Calculated properties

PBE+D3(BJ) run on rhombohedral ordered NiS0.5Te0.5 (R3m, No. 160), 2D sheet, 4L finished: energy of cleavage = 0.85 J m⁻²
PBE run on antifluorite Ir2P(111), 9.7 Å thin film (remark: doubtful: the k-mesh, or the interpolation on it, may be too coarse) finished: average DOS within approximately ±0.2 eV of the Fermi level = 0.341 states/eV per atom